Task: estimate the r2SCAN+rVV10 result for amorphous Ti44La22Si20Hf14 oxide (remark: a learned potential made the glass; this method failed its lab check; its conductivities tend to be low).
Answer: thermal conductivity (Allen-Feldman, 100 K) 0.377 W/mK, thermal conductivity (Allen-Feldman, 150 K) 0.523 W/mK, thermal conductivity (Allen-Feldman, 200 K) 0.631 W/mK, thermal conductivity (Allen-Feldman, 250 K) 0.710 W/mK, thermal conductivity (Allen-Feldman, 400 K) 0.843 W/mK and thermal conductivity (Allen-Feldman, 500 K) 0.887 W/mK

Q: What does r2SCAN+rVV10 give for non-crystalline Se₀.₃₇As₀.₃₅Ge₀.₂₃Ag₀.₀₅ (remark: a learned potential made the glass; this method failed its lab check; its conductivities tend to be low)?
A: The thermal conductivity (Allen-Feldman, 600 K) is 0.183 W/mK.

Q: What does r2SCAN+rVV10 give for glassy 40.9Al2O3-48.5HfO2-10.6Ta2O5 (mol%) (remark: a learned potential made the glass; this method failed its lab check; its conductivities tend to be low)?
A: The thermal conductivity (Allen-Feldman, 100 K) is 0.367 W/mK, the thermal conductivity (Allen-Feldman, 150 K) is 0.545 W/mK, the thermal conductivity (Allen-Feldman, 200 K) is 0.686 W/mK, the thermal conductivity (Allen-Feldman, 250 K) is 0.793 W/mK, the thermal conductivity (Allen-Feldman, 400 K) is 0.978 W/mK and the thermal conductivity (Allen-Feldman, 500 K) is 1.04 W/mK.

Q: What does r2SCAN+rVV10 give for non-crystalline Ti₀.₅₇La₀.₃₁Al₀.₁₂O₁.₇₈ (remark: a learned potential made the glass; this method failed its lab check; its conductivities tend to be low)?
A: The thermal conductivity (Allen-Feldman, 600 K) is 1.08 W/mK.

Task: estimate the r2SCAN+rVV10 result for non-crystalline Ca₀.₃₆Al₀.₃₃Si₀.₃₁O₁.₄₈ (remark: a learned potential made the glass; this method failed its lab check; its conductivities tend to be low).
Answer: thermal conductivity (Allen-Feldman, 100 K) 0.469 W/mK, thermal conductivity (Allen-Feldman, 150 K) 0.651 W/mK, thermal conductivity (Allen-Feldman, 200 K) 0.771 W/mK, thermal conductivity (Allen-Feldman, 250 K) 0.852 W/mK, thermal conductivity (Allen-Feldman, 400 K) 0.985 W/mK and thermal conductivity (Allen-Feldman, 500 K) 1.03 W/mK

Task: estimate the r2SCAN+rVV10 result for non-crystalline Al₀.₈₆Hf₀.₁₄O₁.₅₇ (remark: a learned potential made the glass; this method failed its lab check; its conductivities tend to be low).
Answer: thermal conductivity (Allen-Feldman, 600 K) 1.55 W/mK

Q: What does r2SCAN+rVV10 give for glassy 87SiO2-10.2Y2O3-2.8B2O3 (mol%) (remark: a learned potential made the glass; this method failed its lab check; its conductivities tend to be low)?
A: The thermal conductivity (Allen-Feldman, 100 K) is 0.391 W/mK, the thermal conductivity (Allen-Feldman, 150 K) is 0.528 W/mK, the thermal conductivity (Allen-Feldman, 200 K) is 0.625 W/mK, the thermal conductivity (Allen-Feldman, 250 K) is 0.695 W/mK, the thermal conductivity (Allen-Feldman, 400 K) is 0.825 W/mK and the thermal conductivity (Allen-Feldman, 500 K) is 0.873 W/mK.

Q: What does r2SCAN+rVV10 give for non-crystalline Al₀.₅₉Y₀.₂₉Hf₀.₁₂O₁.₅₆ (remark: a learned potential made the glass; this method failed its lab check; its conductivities tend to be low)?
A: The thermal conductivity (Allen-Feldman, 100 K) is 0.422 W/mK, the thermal conductivity (Allen-Feldman, 150 K) is 0.625 W/mK, the thermal conductivity (Allen-Feldman, 200 K) is 0.780 W/mK, the thermal conductivity (Allen-Feldman, 250 K) is 0.893 W/mK, the thermal conductivity (Allen-Feldman, 400 K) is 1.08 W/mK and the thermal conductivity (Allen-Feldman, 500 K) is 1.14 W/mK.

Q: What does r2SCAN+rVV10 give for non-crystalline Ti₀.₈₈Zr₀.₁₂Ox (remark: a learned potential made the glass; this method failed its lab check; its conductivities tend to be low)?
A: The thermal conductivity (Allen-Feldman, 600 K) is 1.43 W/mK.

Task: estimate the r2SCAN+rVV10 result for non-crystalline silicon oxynitride (N/(N+O) = 0.52) (remark: a learned potential made the glass; this method failed its lab check; its conductivities tend to be low).
Answer: thermal conductivity (Allen-Feldman, 600 K) 1.49 W/mK

Task: estimate the r2SCAN+rVV10 result for non-crystalline Se₀.₇₆Si₀.₂₄ (remark: a learned potential made the glass; this method failed its lab check; its conductivities tend to be low).
Answer: thermal conductivity (Allen-Feldman, 600 K) 0.144 W/mK

Task: estimate the r2SCAN+rVV10 result for amorphous Hf44Zr40Y16 oxide (remark: a learned potential made the glass; this method failed its lab check; its conductivities tend to be low).
Answer: thermal conductivity (Allen-Feldman, 600 K) 1.06 W/mK

Task: estimate the r2SCAN+rVV10 result for amorphous Si70P16Ca14 oxide (remark: a learned potential made the glass; the cells have voids; this method failed its lab check; its conductivities tend to be low).
Answer: thermal conductivity (Allen-Feldman, 100 K) 0.425 W/mK, thermal conductivity (Allen-Feldman, 150 K) 0.581 W/mK, thermal conductivity (Allen-Feldman, 200 K) 0.689 W/mK, thermal conductivity (Allen-Feldman, 250 K) 0.766 W/mK, thermal conductivity (Allen-Feldman, 400 K) 0.904 W/mK and thermal conductivity (Allen-Feldman, 500 K) 0.955 W/mK

Task: estimate the r2SCAN+rVV10 result for non-crystalline La₀.₅₈Nb₀.₄₂O₁.₉₂ (remark: a learned potential made the glass; this method failed its lab check; its conductivities tend to be low).
Answer: thermal conductivity (Allen-Feldman, 600 K) 0.799 W/mK

Task: estimate the r2SCAN+rVV10 result for non-crystalline carbon-hydrogen (93 at.% C and 7 at.% H, mass density 2.508 g cm⁻³) (remark: a learned potential made the glass; this method failed its lab check; its conductivities tend to be low).
Answer: thermal conductivity (Allen-Feldman, 600 K) 2.77 W/mK

Q: What does r2SCAN+rVV10 give for non-crystalline Te₀.₇Si₀.₁₇Se₀.₁₃ (remark: a learned potential made the glass; this method failed its lab check; its conductivities tend to be low)?
A: The thermal conductivity (Allen-Feldman, 600 K) is 0.119 W/mK.

Q: What does r2SCAN+rVV10 give for amorphous Ta38Ga26Ti22Si14 oxide (remark: a learned potential made the glass; this method failed its lab check; its conductivities tend to be low)?
A: The thermal conductivity (Allen-Feldman, 600 K) is 0.839 W/mK.

Task: estimate the r2SCAN+rVV10 result for amorphous Ta40Zr40Ge20 oxide (remark: a learned potential made the glass; this method failed its lab check; its conductivities tend to be low).
Answer: thermal conductivity (Allen-Feldman, 600 K) 0.929 W/mK

Q: What does r2SCAN+rVV10 give for non-crystalline Ta₀.₇₆Ba₀.₁₅Ge₀.₀₉O₂.₂₃ (remark: a learned potential made the glass; this method failed its lab check; its conductivities tend to be low)?
A: The thermal conductivity (Allen-Feldman, 100 K) is 0.332 W/mK, the thermal conductivity (Allen-Feldman, 150 K) is 0.433 W/mK, the thermal conductivity (Allen-Feldman, 200 K) is 0.506 W/mK, the thermal conductivity (Allen-Feldman, 250 K) is 0.560 W/mK, the thermal conductivity (Allen-Feldman, 400 K) is 0.654 W/mK and the thermal conductivity (Allen-Feldman, 500 K) is 0.685 W/mK.

Q: What does r2SCAN+rVV10 give for amorphous Bi67W33 oxide (remark: a learned potential made the glass; the cells have voids; this method failed its lab check; its conductivities tend to be low)?
A: The thermal conductivity (Allen-Feldman, 600 K) is 0.482 W/mK.

Task: estimate the r2SCAN+rVV10 result for non-crystalline Ge₀.₄₄Se₀.₂₄Te₀.₂₄As₀.₀₈ (remark: a learned potential made the glass; this method failed its lab check; its conductivities tend to be low).
Answer: thermal conductivity (Allen-Feldman, 100 K) 0.159 W/mK, thermal conductivity (Allen-Feldman, 150 K) 0.168 W/mK, thermal conductivity (Allen-Feldman, 200 K) 0.172 W/mK, thermal conductivity (Allen-Feldman, 250 K) 0.174 W/mK, thermal conductivity (Allen-Feldman, 400 K) 0.176 W/mK and thermal conductivity (Allen-Feldman, 500 K) 0.177 W/mK

Q: What does r2SCAN+rVV10 give for amorphous Ta57Ti43 oxide (remark: a learned potential made the glass; this method failed its lab check; its conductivities tend to be low)?
A: The thermal conductivity (Allen-Feldman, 100 K) is 0.388 W/mK, the thermal conductivity (Allen-Feldman, 150 K) is 0.542 W/mK, the thermal conductivity (Allen-Feldman, 200 K) is 0.655 W/mK, the thermal conductivity (Allen-Feldman, 250 K) is 0.738 W/mK, the thermal conductivity (Allen-Feldman, 400 K) is 0.881 W/mK and the thermal conductivity (Allen-Feldman, 500 K) is 0.928 W/mK.

Task: estimate the r2SCAN+rVV10 result for non-crystalline Hf₀.₆₅Ta₀.₃₅O₂.₁₇ (remark: a learned potential made the glass; this method failed its lab check; its conductivities tend to be low).
Answer: thermal conductivity (Allen-Feldman, 600 K) 0.976 W/mK

Q: What does r2SCAN+rVV10 give for non-crystalline S₀.₄₈Te₀.₂₇Ge₀.₂₅ (remark: a learned potential made the glass; this method failed its lab check; its conductivities tend to be low)?
A: The thermal conductivity (Allen-Feldman, 600 K) is 0.154 W/mK.